First-principles data

Calculations on RuNiAl2 (space group P4/mmm) with DFT-PBE (remark: doubtful: it includes the strain energy of another functional's geometry) yield an enthalpy of formation of -0.67 eV per atom.
With DFT (LDA), we obtain for Sc3B2Al3N8 (space group No. 6) (remark: doubtful: it includes the strain energy of another functional's geometry) an enthalpy of formation of -1.51 eV per atom.
With DFT-r2SCAN, we obtain for Sc2TaVO8 (space group No. 82) an enthalpy of formation of -3.27 eV per atom.
With DFT-PBE, we obtain for Hf3P2SeS2 (space group No. 38) an enthalpy of formation of -1.06 eV per atom.
Calculations on IrAgTe4 (space group No. 14) with DFT-PBEsol yield an enthalpy of formation of -0.18 eV per atom.
With DFT-PBEsol, we obtain for CoCuSi2 (space group No. 31) an enthalpy of formation of -0.30 eV per atom.
Calculations on a sheet of SnSO4 (space group Pnma) (1 layer) with DFT (LDA) (remark: doubtful: it includes the strain energy of another functional's geometry) yield an enthalpy of formation of -1.56 eV per atom.
Calculations on RhCo (space group P-6m2) with DFT-r2SCAN (remark: doubtful: it includes the strain energy of another functional's geometry) yield an enthalpy of formation of 0.01 eV per atom.